Simulation summary

amorphous Si<sub>3</sub>N<sub>4</sub> slab terminated by NH<sub>2</sub> (4.3 nm⁻²) and NH (4.3 nm⁻²), C atom (bonded to 3 H and Al; one of 2 alike) of intact adsorbed AlMe2Cl, θ = 0.86 nm⁻²; HSE06 ΔSCF on r2SCAN+rVV10 geometries (remark: not checked against measurements; one small patch, and a learned potential made the glass; the surface is metastable, as it has a lower form); ΔE<sub>B</sub>(C 1s) relative to gaseous Me2AlCl (reference C bound to 3 H and Al) -2.84 eV
hydroxylated monoclinic HfO2(-111), with 2.3 terminal OH and 2.3 bridging OH per nm², C atom (in C7H9Ru; bonded to 2 H and 2 C) of the adsorbed product of the step O-H* + Ru(EtCp)(dmpd) → O-Ru(EtCp)* + Hdmpd (dmpd = 2,4-dimethylpentadienyl), coverage 0.76 per nm²; PBEsol ΔSCF on r2SCAN+rVV10 geometries (remark: not checked against measurements; the product may have lower forms); core-level C 1s binding-energy shift (relative to C bonded to 2 H and 2 C in gaseous Ru(EtCp)(dmpd)) -0.27 eV
amorphous SiO<sub>2</sub> surface with OH at an areal density of 4.1 nm⁻², C atom (in a molecule with no bond to the surface; bonded to 2 H and 2 C) of intact adsorbed (2,4-dimethylpentadienyl)(ethylcyclopentadienyl)ruthenium, θ = 0.69 nm⁻²; PBEsol ΔSCF on r2SCAN+rVV10 geometries (remark: not checked against measurements; one small patch, and a learned potential made the glass; the surface is metastable, as it has a lower form); core-level C 1s binding-energy shift (relative to C bonded to 2 H and 2 C in gaseous Ru(EtCp)(dmpd)) -0.38 eV
Ru(0001), with a quarter layer of O in hcp hollows (2×2), C atom (bonded to 3 H and C; one of 3 alike) of intact adsorbed GaEt3, coverage 0.99 per nm²; r2SCAN ΔSCF on r2SCAN+rVV10 geometries (remark: not checked against measurements; at best metastable, as a reacted form is lower); C 1s binding energy shift relative to C bonded to 3 H and C in gas-phase triethylgallium, after adding the work function of the adsorbate-free surface -1.16 eV; initial-state part of the C 1s shift (relative to C bonded to 3 H and C in gaseous GaEt3, after adding the adsorbate-free surface's work function) 1.43 eV; final-state (screening) part of the C 1s shift (relative to C bonded to 3 H and C in gaseous GaEt3, after adding the adsorbate-free surface's work function) -2.59 eV